DFT results

Ga₂Ni₂Sr (Fddd, orthorhombic) / HSE06 / calculated bandgap energy 0.00 eV
Pt₃Na₂O₄ (Immm, orthorhombic), on the lattice of Na2Pd3O4 / HSE06 / calculated bandgap energy 1.65 eV
LaCuP (P63/mmc), on the lattice of LaPdP / HSE06 / calculated bandgap energy 0.00 eV
TiSc₂O (P6₃/mmc, hexagonal), +2% biaxial strain in the (0001) plane, other dimensions held / BEEF-vdW / calculated bandgap energy 0.00 eV